Calculated properties

Compound & Method & Remark & Result \\
\hline
F on O's site in amorphous InGaZnO4 of low density (4.75 g/cm³) & DD-PBE0 & a learned potential made the glass; not checked against measurements; the sites that gave a value needn't be typical & standard deviation across sites of the reaction energy ΔE for V_O (q = +2) + ½F$_{2}$ → filled vacancy (q = +1) at E$_{F}$ = E$_{CBM}$ 0.51 eV \\
single N-for-O substitution in an amorphous oxide with cation composition In:Ga:Zn = 4:2:3 & HISS & a learned potential made the glass; not checked against measurements, and a related check on crystals missed; the sites that gave a value needn't be typical & standard deviation across sites of the reaction energy ΔE for V_O (q = +2) + ½N$_{2}$ → filled vacancy (q = -1) at E$_{F}$ = E$_{CBM}$ 0.92 eV \\
one N atom replacing one O atom in amorphous In-Zn oxide (In:Zn atomic ratio 2:1) & DD-PBE0 & a learned potential made the glass; not checked against measurements, and a related check on crystals missed & standard deviation across sites of the reaction energy ΔE for V_O (q = +2) + ½N$_{2}$ → filled vacancy (q = -1) at E$_{F}$ = E$_{CBM}$ 0.93 eV \\
N on O's site in amorphous In-Ga oxide (In:Ga = 1:1) & DD-PBE0 & a learned potential made the glass; not checked against measurements, and a related check on crystals missed & standard deviation across sites of the reaction energy ΔE for V_O (q = 0) + ½N$_{2}$ → filled vacancy (q = -1) at E$_{F}$ = E$_{CBM}$ 0.56 eV; standard deviation across sites of the reaction energy ΔE for V_O (q = +2) + ½N$_{2}$ → filled vacancy (q = -1) at E$_{F}$ = E$_{CBM}$ 0.99 eV \\
single N-for-O substitution in an amorphous oxide with cation composition In:Ga:Zn = 1:3:2 & HSE06 & a learned potential made the glass; not checked against measurements, and a related check on crystals missed & standard deviation across sites of the reaction energy ΔE for V_O (q = 0) + ½N$_{2}$ → filled vacancy (q = -1) at E$_{F}$ = E$_{CBM}$ 0.58 eV; standard deviation across sites of the reaction energy ΔE for V_O (q = +2) + ½N$_{2}$ → filled vacancy (q = -1) at E$_{F}$ = E$_{CBM}$ 0.60 eV \\
one F atom replacing one O atom in amorphous In-Ga oxide (In:Ga atomic ratio 1:2) & DD-PBE0 & a learned potential made the glass; not checked against measurements & standard deviation across sites of the reaction energy ΔE for V_O (q = 0) + ½F$_{2}$ → filled vacancy (q = +1) at E$_{F}$ = E$_{CBM}$ 0.50 eV; standard deviation across sites of the reaction energy ΔE for V_O (q = +2) + ½F$_{2}$ → filled vacancy (q = +1) at E$_{F}$ = E$_{CBM}$ 0.68 eV \\
N on O's site in amorphous In-Ga-Zn oxide (In:Ga:Zn = 3:1:1) & r2SCAN & a learned potential made the glass; not checked against measurements, and a related check on crystals missed; the sites that gave a value needn't be typical & standard deviation across sites of the reaction energy ΔE for V_O (q = +2) + ½N$_{2}$ → filled vacancy (q = -1) at E$_{F}$ = E$_{CBM}$ 0.91 eV \\
single F-for-O substitution in an amorphous oxide with cation composition In:Ga:Zn = 2:3:1 & r2SCAN & a learned potential made the glass; not checked against measurements & standard deviation across sites of the reaction energy ΔE for V_O (q = 0) + ½F$_{2}$ → filled vacancy (q = +1) at E$_{F}$ = E$_{CBM}$ 0.46 eV; standard deviation across sites of the reaction energy ΔE for V_O (q = +2) + ½F$_{2}$ → filled vacancy (q = +1) at E$_{F}$ = E$_{CBM}$ 0.48 eV \\